Simulation summary

When VS2 (Pa-3) (spins tetrahedral) is calculated with LDA+U, the calculated band-gap energy is 1.02 eV.